r2SCAN+rVV10 gives the etch step CH3Cl(g) → CH3 (on 1 P) + Cl (on 1 In) (CH3Cl breaking its C-Cl bond) on pristine InP(110) surface (1.47 nm² cell) a r(Cl-C) at the TS, bond broken of 2.18 Å and a lower bound on the imaginary-mode wavenumber of the transition state of 427 cm^-1.